The (201) surface of TmNiSn in Pnma (no spin) was studied in r²SCAN+rVV10, where its surface energy equals 1.59 J/m².
Within r²SCAN+rVV10, the Er₅As₄Se(105) surface in Immm is found to have a surface energy of 0.93 J/m².
the LaSn₂(010) surface in Cmmm was studied in r²SCAN+rVV10, where its surface energy equals 0.86 J/m².
the KSrBiWO₆(101) surface in P4₂/nnm was studied in DFT (r2SCAN), where its surface energy equals 0.60 J/m².
the Ta₃In(100) surface in Pm3̄n was studied in DFT (r2SCAN), where its surface energy equals 2.09 J/m².
Within DFT (r2SCAN), the (201) surface of Mn5Si in C2/m is found to have a surface energy of 1.77 J/m².
Within DFT (LDA), the TaSn₂(010) surface in Fddd is found to have a surface energy of 1.49 J/m².
Within DFT (r2SCAN), the molybdenum digermanide(101̄0) surface in P6₂22 is found to have a surface energy of 1.47 J/m².
Within r²SCAN+rVV10, the defect pyrochlore CsW₂O₆(110) surface is found to have a surface energy of 0.85 J/m².
Within DFT (r2SCAN), the AgPtAsS₂(010) surface in Cmc2₁ is found to have a surface energy of 0.56 J/m².
the cubic Laves phase GdNi₂(211) surface was studied in DFT (r2SCAN), where its surface energy equals 1.61 J/m².
Within r²SCAN+rVV10, the (100) surface of LaPt2Si2 in P4/nmm is found to have a surface energy of 1.52 J/m².
the Fe₃Co(111) surface in P4/mmm was studied in RPBE, where its surface energy equals 2.18 J/m².
Within DFT (r2SCAN), the (103) surface of TiIr3Al2 in P4/mmm is found to have a surface energy of 2.07 J/m².
the Fe₃Co₂(011̄8) surface in R3̄m was studied in DFT (r2SCAN), where its surface energy equals 2.74 J/m².
the ordered Ba₂SiTe₂.₅Se₁.₅(101) surface in P1 was studied in r²SCAN+rVV10, where its surface energy equals 0.37 J/m².
the ZnGaSnSb₃(015) surface in Imm2 was studied in r²SCAN+rVV10, where its surface energy equals 0.64 J/m².
Within DFT (r2SCAN), the V₂₀FeSi₄C₇(021) surface in Cmm2 is found to have a surface energy of 2.80 J/m².
Within DFT (r2SCAN), the mercurous nitrate(012) surface in P2₁ is found to have a surface energy of 0.16 J/m².
Within DFT (r2SCAN), the Ca₄Sb₂Te(100) surface in I4̄2d is found to have a surface energy of 0.57 J/m².
Within DFT (r2SCAN), the In₈Mo(PF₆)₇F₆(110) surface in P1̄ is found to have a surface energy of 0.07 J/m².
Within DFT-PBEsol, the (10-13) surface of Cu2ZrSn in P63/mmc is found to have a surface energy of 1.65 J/m².
Within r²SCAN+rVV10, the Cu₂CdGeTeSe₃(010) surface in Cm is found to have a surface energy of 0.57 J/m².
Within r²SCAN+rVV10, the (212) surface of TiAuAl2 in P4/mmm is found to have a surface energy of 2.01 J/m².
Within DFT-PBEsol, the MgNiIn(001) surface in Fddd (without spin polarization) is found to have a surface energy of 1.10 J/m².
Within DFT (r2SCAN), the Nb₄Ni₅Sn₅(130) surface in I4̄ (without spin polarization) is found to have a surface energy of 1.91 J/m².
Within DFT (r2SCAN), the Rh₂WO₆(100) surface in P4₂/mnm is found to have a surface energy of 1.59 J/m².
Within r²SCAN+rVV10, the (0001) surface of N3S3F3 in R-3 is found to have a surface energy of 0.16 J/m².
Within DFT (r2SCAN), the Sc₅Rh₂Al₄(021) surface in Pbam is found to have a surface energy of 1.62 J/m².
Within r²SCAN+rVV10, the AgPN₂(213) surface in I4̄2d (remark: may be polar) is found to have a surface energy of 1.92 J/m².
The (010) surface of YCu4Al in Cmmm was studied in DFT (r2SCAN), where its surface energy equals 1.51 J/m².
Within DFT (r2SCAN), the Sc₂BiTe(011) surface in Pbcm is found to have a surface energy of 0.79 J/m².